Simulation summary

formula, space group, functional, result
MnPF, P-1, r2SCAN shifted to the HSE06 gap, coefficient of direct absorption for 589 nm light 22 per μm
WNi6Ir, Fmmm, DFT (r2SCAN), asymmetry parameter η of the W EFG tensor 0.18; iridium electric field gradient (Vzz) 7.14 ×10²¹ V/m²; asymmetry parameter η of the Ir EFG tensor 0.64; magnitude of e²qQ/h at the Ir site 141 MHz; maximum iridium nuclear quadrupole resonance (NQR) frequency 75.1 MHz